Computed values

With PBEsol, we obtain for As1 Te3 (R3m) a mass per unit volume of 6.915 g cm⁻³, an average nearest-neighbor distance of 2.964 Å, a lattice parameter a of 3.998 Å, a cell length c of 23.82 Å and a mean As-site bond distance (CN = 6) of 2.907 Å.
With PBE, we obtain for cubic lanthanum oxide (Ia-3) a mass per unit volume of 5.841 g cm⁻³, an average nearest-neighbor distance of 2.426 Å, a lattice parameter a of 11.40 Å and a mean La-site bond distance (CN = 6) of 2.452 Å. When it is measured, the density is 5.898 g/cm³ (cubic) and a = 11.36 Å (cubic).
With PBEsol, we obtain for F1 O1 P1 Sb2 (P4/nmm) a mass per unit volume of 6.064 g cm⁻³, an average nearest-neighbor distance of 2.432 Å, a lattice parameter a of 3.841 Å, a cell length c of 11.49 Å and a mean F-site bond distance (CN = 9) of 2.766 Å.
Calculations on PdIrGe (P63/mmc) with PBEsol yield a mass per unit volume of 14.34 g cm⁻³, an average nearest-neighbor distance of 2.553 Å, a lattice parameter a of 4.230 Å, a cell length c of 5.550 Å and a mean Ir-site bond distance (CN = 14) of 2.804 Å.
With r²SCAN, we obtain for Cu1 Pd2 Sn1 (P-6m2) a mass per unit volume of 9.106 g cm⁻³, an average nearest-neighbor distance of 2.618 Å, a lattice parameter a of 3.871 Å, a cell length c of 5.552 Å and a mean Pd-site bond distance (CN = 8) of 2.667 Å. When Cu1 Pd2 Sn1 (cabriite, Pmmm) is measured, the density is 10.7 g/cm³ (calculated from measured cell, X-ray).
With rVV10, we obtain for Br1 In1 P1 Sn1 (R3m) a mass per unit volume of 5.110 g cm⁻³, an average nearest-neighbor distance of 2.895 Å, a lattice parameter a of 4.118 Å, a cell length c of 22.86 Å and a mean In-site bond distance (CN = 6) of 3.041 Å.
With PBEsol, we obtain for CuPt-ordered InGaSb2 (R3m) a mass per unit volume of 5.624 g cm⁻³, an average nearest-neighbor distance of 2.694 Å, a lattice parameter a of 4.467 Å, a cell length c of 21.94 Å and a mean Sb-site bond distance (CN = 4) of 2.739 Å.
With LDA, we obtain for Cu2NBr (C2) a mass per unit volume of 6.044 g cm⁻³, an average nearest-neighbor distance of 2.039 Å, a lattice parameter a of 4.571 Å, a unit-cell edge length b of 4.571 Å, a cell length c of 5.812 Å and a mean Br-site bond distance (CN = 4) of 2.538 Å.
With PBE, we obtain for Ga3 In1 O6 (Cm) a mass per unit volume of 5.851 g cm⁻³, an average nearest-neighbor distance of 1.910 Å, a lattice parameter a of 12.80 Å, a unit-cell edge length b of 3.177 Å, a cell length c of 6.010 Å and a conventional-cell β of 102.9 °.
With LDA, we obtain for CdHgS2 (P-4m2) a mass per unit volume of 6.466 g cm⁻³, an average nearest-neighbor distance of 2.498 Å, a lattice parameter a of 4.096 Å, a cell length c of 5.773 Å and a mean S-site bond distance (CN = 4) of 2.505 Å.
With PBEsol, we obtain for Pb4 S3 Se1 (Pm) a mass per unit volume of 7.873 g cm⁻³, an average nearest-neighbor distance of 2.937 Å, a lattice parameter a of 5.966 Å, a unit-cell edge length b of 5.945 Å, a cell length c of 5.971 Å and a conventional-cell β of 90.01 °.
Calculations on Lu1 N1 O2 Zr1 (Pmma) with r²SCAN yield a mass per unit volume of 7.495 g cm⁻³, an average nearest-neighbor distance of 2.084 Å, a lattice parameter a of 5.972 Å, a unit-cell edge length b of 3.836 Å, a cell length c of 6.039 Å and a mean distance between the Lu site and its first-shell neighbors of 2.123 Å.